Calculated properties

* ordered Hg0.5Zn0.5Te (#160), neutral Te on the Zn site, supercell size: 28 atoms, reference: pure elements: PBEsol E_form 2.18 eV
* NiPd2RuGe2 (#115), neutral Ru on the Ni site, supercell size: 24 atoms, reference: pure elements: PBE (remark: doubtful: it includes the strain energy of another functional's geometry) E_form 1.54 eV
* Al6NbTi (#12), neutral Al vacancy (next to 8 Al, 2 Nb and 2 Ti), supercell size: 24 atoms, reference: pure elements: LDA E_form 2.58 eV
* α-cristobalite SiO2, neutral Si vacancy, supercell of 24 atoms, under oxygen-rich conditions: PBE (remark: doubtful: it includes the strain energy of another functional's geometry) E_form 7.19 eV